Computed values

When monoclinic AgB4O6F in No. 5 is calculated with r2SCAN+rVV10, the formation energy is -2.36 eV/atom.
We ran r2SCAN+U on rhombohedral InMoF6 in No. 148 and found that its formation energy is -2.81 eV/atom.
When CuRu2(P2O7)2 in P-1 is calculated with DFT (r2SCAN), the formation energy is -1.84 eV/atom.
We ran r2SCAN+U on trigonal LaFeTeO6 in No. 163 and found that its formation energy is -2.20 eV/atom.
Experimentally, Li2O (Fm-3m) has a formation enthalpy of -599 kJ/mol (298 K). We ran DFT (r2SCAN) on cubic Li2O in No. 225 and found that its formation energy is -1.98 eV/atom.
We ran DFT (r2SCAN) on monoclinic Sr2Sb2O2S3 in No. 12 and found that its formation energy is -1.71 eV/atom.
When cubic NaBa4B3N6 in No. 229 is calculated with DFT (r2SCAN), the formation energy is -1.18 eV/atom.
We ran r2SCAN+rVV10 on Ba8Bi4H2O in I4/mmm and found that its formation energy is -1.36 eV/atom.